Crystal; Space group; Method; Formation enthalpy [eV per atom]; measured
BaSeF; C2/m; r2SCAN meta-GGA; -2.9; -
Ce3Al4Si6; P-3m1; r2SCAN meta-GGA; -0.5; -
Hg15Cd16OsO16Se16; P1; r2SCAN meta-GGA; -0.6; -
hexagonal GaTe; P63/mmc; rev-vdW-DF2; -0.3; GaTe (C2/m): formation enthalpy -0.40835 eV/atom (298 K, calorimetry)